Compound & System & Method & Remark & Result \\
\hline
amorphous 10:1:1 indium-gallium-zinc oxide & O atom (bonded to 4 In; 2.27 Å from the defect) at interstitial H (charge -1; as a hydroxyl; nearest metals In at 2.4 Å, In at 2.5 Å, In at 2.5 Å, In at 2.6 Å and In at 3.1 Å) & r²SCAN & such values missed their lab check; a learned potential made the glass; it may ionize in a larger cell; metals trap two of the electrons, and in HSE06 such forms are almost never as stable as charge +1; includes a lasting rearrangement of the glass & electric quadrupole coupling constant C_Q of the O-17 nucleus 2.14 MHz; EFG asymmetry parameter η 0.18 \\
amorphous phase of InGaZnO4 (3 K/ps quench) & O atom (bonded to 1 In, 1 Ga and 1 Zn at 1.86 to 2.10 Å), non-defective cell, melt-quench realization 5 & r2SCAN with semicore states & such values missed their lab check; a learned potential made the glass & electric quadrupole coupling constant C_Q of the O-17 nucleus 2.77 MHz \\